Calculated properties

compound; symmetry; case; functional; remark; result; measured
Ni3AuSn2Bi; P1; -; r²SCAN; -; D(E) averaged from about 0.4 eV below to about 0.4 eV above E_F 0.490 states/eV per atom; -
cubic CaIrY(110); F-43m, No. 216; 21.4 Å thick; optB86b-vdW; -; E_vac − E_F 3.26 eV; -
LaPt4Al3; C2/m; -; rSCAN; -; D(E) averaged from about 0.4 eV below to about 0.4 eV above E_F 0.273 states/eV per atom; -
cubic PoSe3(001); Im-3m, No. 229; 17.6 Å thick; r²SCAN+SOC; -; calculated bandgap 0.00 eV; -
trigonal CoIr2Sc3(10-10); P-3m1, No. 164; 7.7 Å thick; PBEsol; -; "D(E) averaged from about 0.2 eV below to about 0.2 eV above E_F 0.758 states/eV per atom; maximum local spin moment 0.000 μ_B"; -
monoclinic CoMnS3(100); P21/m, No. 11; 11.3 Å thick; HSE06; doubtful: it includes the strain energy of another functional's geometry; γ_surf 0.34 J m-2; -
orthorhombic As2Ni10Se3Te; Amm2, No. 38; -; SevenNet-l3i5 (machine-learned potential); doubtful: it includes the strain energy of another functional's geometry; energy relative to the composition-weighted average of Ni5AsTe2 and Ni5AsSe2 in their I4/mmm forms -1.492 meV/atom; -
monoclinic Ca2Nb3O8; C2/m, No. 12; bismuth dopant on a niobium site (Bi_Nb) (site 2 of 2), substitution level 1/6; HSE06; doubtful: the average over energy may be far from the value at the Fermi level itself, and can even change the other way; D(E) averaged from about 0.4 eV below to about 0.4 eV above E_F 0.076 states/eV per atom; -
orthorhombic B8LaUW2; Amm2, No. 38; -; r²SCAN; -; "D(E) averaged from about 0.4 eV below to about 0.4 eV above E_F 0.352 states/eV per atom; degree of spin polarisation around E_F 33.74 %; maximum local spin moment 1.762 μ_B"; -
V2W6Sn; Immm; -; r²SCAN; -; "D(E) averaged from about 0.4 eV below to about 0.4 eV above E_F 0.686 states/eV per atom; energy relative to the composition-weighted average of V8Sn and W8Sn in their I4/mmm forms 16.15 meV/atom"; -
A-type lanthanum oxide; -; bromine dopant on an oxygen site (Br_O) (4-fold site), substitution level 1/27; MACE-MPA-0+D3(BJ) (machine-learned potential); -; substitutional energy 4.41 eV; -
orthorhombic Ag2RaSe4Si; I222, No. 23; -; r²SCAN; -; "lattice parameter along the a axis 6.946 Å; lattice parameter b 7.449 Å; c lattice constant 8.494 Å; mass density 5.937 g/cm^3; mean nearest-neighbour distance 2.506 Å; closest atom–atom distance 2.285 Å"; -
trigonal Ag7Pd2(0001); P-31m, No. 162; 20.8 Å thick; PBEsol; -; D(E) averaged from about 0.2 eV below to about 0.2 eV above E_F 0.321 states/eV per atom; -
Hf6ZrTiN2; Fm-3m; -; r²SCAN; -; calculated bandgap 0.00 eV; -
UAsSb; P4/nmm; neutral Sb-on-As antisite, 24-atom cell; PBEsol; -; "D(E) averaged from about 0.4 eV below to about 0.4 eV above E_F 1.965 states/eV per atom; maximum local spin moment 1.679 μ_B"; -
CsLiHgSe2; I-4m2; -; PBEsol; -; "C33 35.15 GPa; C44 13.29 GPa; Poisson's ratio (Hill) 0.254; longitudinal acoustic velocity (polycrystalline average) 2.720 km/s; aggregate shear-wave velocity V_S 1.562 km/s; θ_D^el 171.0 K"; -
tetragonal AuBa2O4(001); I4/mmm, No. 139; 19.3 Å thick; HSE06; doubtful; E_vac − E_F 3.12 eV; -
rhombohedral Al2AsSb; R-3m, No. 166; tellurium dopant on an antimony site (Te_Sb), substitution level 1/13; MS1; -; D(E) averaged from about 0.4 eV below to about 0.4 eV above E_F 0.342 states/eV per atom; -
L12 Cu3Pd(311); Pm-3m, No. 221; 6.6 Å thick; mBEEF; -; calculated bandgap 0.00 eV; bulk Cu3Pd (Fm-3m): band gap = 0 eV (a metal, no gap)
Mg4Sn3; Immm; -; HSE06; -; D(E) averaged from about 0.2 eV below to about 0.2 eV above E_F 0.346 states/eV per atom; -
monoclinic C4MoTiZr2; C2/m, No. 12; neutral vacant carbon site (Va_C) (next to 1 Mo, 2 Ti and 3 Zr), relative to the pure elements, supercell of 32 atoms; r²SCAN; -; energy of formation 0.49 eV; -
tetragonal ZrGeO4 (zirconium germanate); I41/a, No. 88; tin dopant on a germanium site (Sn_Ge), substitution level 1/4; PBEsol; -; substitutional energy 0.71 eV; -
monoclinic CuGa5Te8; C2, No. 5; neutral vacant gallium site (Va_Ga) (site 1 of 4), relative to the pure elements, supercell of 42 atoms; PET-OMAD-S (machine-learned potential); -; energy of formation 1.84 eV; -
tetragonal In3Ti; I4/mmm, No. 139; -; HSE06; doubtful: it includes the strain energy of another functional's geometry; ΔE_f -0.08 eV atom⁻¹; -